Simulation summary

monoclinic V2CoIrSi2 in Pm
functional: r2SCAN shifted to the HSE06 gap
n_b(589 nm): 7.03
n (E ∥ a, λ = 589 nm): 7.08
RI (λ = 589 nm, ⊥ ab plane): 7.20

Hf3NiPd3As4 in Pm
functional: r²SCAN
second-order elastic constant C44: 57.6 GPa
second-order elastic constant C55: 53.2 GPa
second-order elastic constant C66: 76.2 GPa
second-order elastic constant C15: 1.3 GPa
second-order elastic constant C25: 1.1 GPa
second-order elastic constant C35: 7.5 GPa

cubic Rb2HgPdF6 in Fm-3m
functional: r2SCAN shifted to the HSE06 gap
static refractive index n(0): 1.74
high-frequency dielectric constant: 3.04
refractive index n (λ = 589 nm): 1.83
photon energy hν at the 1 per micron onset of direct absorption: 2.91 eV
computed absorption onset relative to the band gap: 0.51 eV
photon energy hν at the 10 per micron onset of direct absorption: 3.25 eV

cubic HoIn in Pm-3m
functional: r²SCAN
modulus of rigidity: 23.2 GPa
Young's modulus E: 62.0 GPa
Poisson's ratio ν: 0.34
ρ: 9.02 g cm⁻³
bulk modulus B: 63.8 GPa
elastic anisotropy index Aᵁ: 7.8